DFT results

## MgGeZn₂S₂O₂ [Pmm2, No. 25]
r²SCAN results
remark: doubtful: the cell and its end members may not have kept one structure
ΔE_mix vs. Pmm2 MgGeZn₂O₄ and Pmm2 MgGeZn₂S₄: 46.56 meV/atom